Na2ZnSiTe4 (I-4) | SCAN+rVV10 | hole mass (harmonic mean over directions): 0.428 m_e
B5PAsSb3 (R3m), +1.5% biaxial strain in the (10-10) plane | r2SCAN | volume: 16.3 Å³ per atom